Simulation summary

We ran DFT (LDA) on fluorite-type PtSn2 (remark: doubtful) and found that its density of states N(E) averaged over approximately EF ± 0.4 eV is 0.421 states/eV per atom. We ran DFT-HSE06 on a Mg_{Sc} center in Sc2Pd4ZnIn in R-3m (1 of 8 replaced) and found that its density of states N(E) averaged over approximately EF ± 0.4 eV is 0.410 states/eV per atom. When YZr3Al8 in R3m is calculated with DFT-r2SCAN, the density of states N(E) averaged over approximately EF ± 0.4 eV is 0.363 states/eV per atom. We ran MS-PBEl on W3Mo4 in I4/mmm and found that its density of states N(E) averaged over approximately EF ± 0.4 eV is 0.546 states/eV per atom. We ran DFT-HSE06 on a v_{Si}[0] center (site 1 of 3) in Zr2RhPt3Si4 in P-4m2 (40-atom supercell) and found that its density of states N(E) averaged over approximately EF ± 0.4 eV is 0.246 states/eV per atom. We ran DFT (LDA) on an Al_{Ga} center in Ti3Cu2Ga in P4/mmm (1 of 4 replaced) and found that its density of states N(E) averaged over approximately EF ± 0.4 eV is 1.045 states/eV per atom. We ran DFT-r2SCAN on a Sc_{Zr} center in ZrCuGe in Pnma (1 of 8 replaced) and found that its density of states N(E) averaged over approximately EF ± 0.4 eV is 0.414 states/eV per atom. We ran SOGGA on Al substituting for Zn (site 1 of 2) in SrAg6Zn6 in C2/m (1 in 12) and found that its density of states N(E) averaged over approximately EF ± 0.4 eV is 0.320 states/eV per atom. When a neutral Au-on-Pd antisite in Zr4PdAu in P4/mmm (24-atom cell) is calculated with r²SCAN+SOC, the density of states N(E) averaged over approximately EF ± 0.4 eV is 0.623 states/eV per atom. When a neutral In vacancy (next to 12 Cu, 3 Hf and 1 In) in HfCu8In3 in P1 (36-atom cell) is calculated with r²SCAN+SOC, the density of states N(E) averaged over approximately EF ± 0.4 eV is 0.274 states/eV per atom. When a Ti_{Hf}[0] center in HfZrTi3N5 in I4mm (50-atom supercell) is calculated with r²SCAN+SOC, the density of states N(E) averaged over approximately EF ± 0.4 eV is 0.415 states/eV per atom. We ran DFT-r2SCAN on a Cd_{Pd} center in Y2CoPdC in P4/mmm (1 of 6 replaced) and found that its density of states N(E) averaged over approximately EF ± 0.4 eV is 0.452 states/eV per atom. When a Cu_{Bi}[0] center in Pd9CuBi2 in P4/mmm (24-atom supercell) is calculated with DFT-PBEsol, the density of states N(E) averaged over approximately EF ± 0.4 eV is 0.862 states/eV per atom. When a Cd_{Ag} center (14-fold site) in Ca2ScAg3 in P4/mmm (1 of 12 replaced) is calculated with DFT-HSE06, the density of states N(E) averaged over approximately EF ± 0.4 eV is 0.611 states/eV per atom. We ran OFR2 on a v_{Ga}[0] center in BaZn3Ga in I4mm (25-atom supercell) and found that its density of states N(E) averaged over approximately EF ± 0.4 eV is 0.495 states/eV per atom. When a v_{Pt}[0] center in Mo6PtAg in Pm-3 (32-atom supercell) is calculated with WC, the density of states N(E) averaged over approximately EF ± 0.4 eV is 0.921 states/eV per atom. We ran DFT-PBEsol on a neutral N interstitial in IrRh2Al8 in P1 (33-atom cell) and found that its density of states N(E) averaged over approximately EF ± 0.4 eV is 0.301 states/eV per atom. When Nb2Cr3Si in P6_3/mmc is calculated with DFT (LDA), the density of states N(E) averaged over approximately EF ± 0.4 eV is 0.647 states/eV per atom. We ran BEEF-vdW on Au substituting for Mn in MnAl6 in Cmcm (1 in 4) and found that its density of states N(E) averaged over approximately EF ± 0.4 eV is 0.343 states/eV per atom. When Ta2SnTe6 in C2/m is calculated with optB86b-vdW, the density of states N(E) averaged over approximately EF ± 0.4 eV is 0.504 states/eV per atom. We ran DFT-PBEsol on a v_{Ir}[0] center (site 2 of 3) in La2Ir4SbAs3 in P-4m2 (30-atom supercell) and found that its density of states N(E) averaged over approximately EF ± 0.4 eV is 0.507 states/eV per atom. When an Y_{In}[0] center (site 2 of 2) in LaYIn6 in P-6m2 (24-atom supercell) is calculated with DFT-HSE06, the density of states N(E) averaged over approximately EF ± 0.4 eV is 0.349 states/eV per atom. We ran DFT (LDA) on a neutral In vacancy (site 2 of 2) in AgCuIn4 in Cccm (36-atom cell) and found that its density of states N(E) averaged over approximately EF ± 0.4 eV is 0.361 states/eV per atom. When CuGeAsS in R3m is calculated with r²SCAN-L, the density of states N(E) averaged over approximately EF ± 0.4 eV is 0.106 states/eV per atom. We ran DFT-PBEsol on CaMg2Cu2 in C2/m and found that its density of states N(E) averaged over approximately EF ± 0.4 eV is 0.454 states/eV per atom. We ran r²SCAN+rVV10+SOC on Y2Rh3GaGe4 in P-4m2 and found that its density of states N(E) averaged over approximately EF ± 0.4 eV is 0.441 states/eV per atom. We ran DFT-r2SCAN on a Fe_{Ir} center in A15 Mo3Ir (1 of 8 replaced) and found that its density of states N(E) averaged over approximately EF ± 0.4 eV is 0.970 states/eV per atom, its near-EF spin polarization is 0.96 %, its total spin magnetic moment of the cell is 3.769 Bohr magnetons and its largest on-site spin moment is 2.854 Bohr magnetons. When a Cu_{Co} center (site 2 of 3) in NbCo5Al4 in P4/mmm (1 of 20 replaced) is calculated with DFT-HSE06, the density of states N(E) averaged over approximately EF ± 0.4 eV is 0.193 states/eV per atom. We ran DFT-PBEsol on the (11-20) surface plane of MnSe (manganese monoselenide) in P6_3/mmc (thickness t = 3.8 Å) (remark: not the ground state) and found that its density of states N(E) averaged over approximately EF ± 0.4 eV is 0.917 states/eV per atom, its near-EF spin polarization is 16.89 % and its largest on-site spin moment is 3.687 Bohr magnetons. We ran OFR2 on a neutral Zn vacancy (9-fold site) in BaMg6Zn4 in P-6m2 (33-atom cell) and found that its density of states N(E) averaged over approximately EF ± 0.4 eV is 0.438 states/eV per atom. When an Ag_{Mg}[0] center in MgY2Ag5 in I4/mmm (32-atom supercell) is calculated with HISS, the density of states N(E) averaged over approximately EF ± 0.4 eV is 0.403 states/eV per atom. We ran DFT-HSE06 on a Pb_{Sn} center in FeZnSnO4 in Imma (1 of 4 replaced) and found that its density of states N(E) averaged over approximately EF ± 0.4 eV is 0.012 states/eV per atom, its total spin magnetic moment of the cell is 18 Bohr magnetons and its largest on-site spin moment is 3.891 Bohr magnetons.